When La2NbAsO8 (space group I-4m2) is calculated with r2SCAN, the calculated smallest direct gap is 4.926 eV. We ran PBEsol on TaZrC2 (tantalum zirconium carbide) (space group Pmmn) (remark: without LO-TO splitting) and found that its top optical phonon is 650 cm⁻¹. When the Sr-Ca-Ni-Zn compound SrCaNi2Zn (space group Imm2) is calculated with HSE06, the lowest optical phonon at the zone centre (negative if imaginary) is 99.21 cm⁻¹. We ran r2SCAN on CaPb2SnTe4 (calcium lead tin telluride) (space group P4/mmm) (-2.4% (001) biaxial strain) and found that its calculated band gap is 0.69 eV.